rhombohedral Zr$_{3}$W$_{3}$Sb$_{2}$ (R32, no. 155) by LDA → near-Fermi-level density of states (DOS, window half-width ≈ 0.2 eV) 0.476 states/eV per atom
orthorhombic Pb$_{3}$ZrHf$_{2}$O$_{9}$ (Pmm2, no. 25), same cell size and shape as Pb$_{3}$ZrTi$_{2}$O$_{9}$ by r2SCAN (remark: without LO-TO splitting) → highest phonon wavenumber at q = 0 (without LO–TO splitting) 826 cm^-1
Ga4TeSeS2 (Fmm2) by LDA → computed E$_{gap}$ 0.00 eV
cubic La$_{3}$Mg (Pm$\bar{3}$m, no. 221) by optB88-vdW → mean atomic volume 34.7 Å³ per atom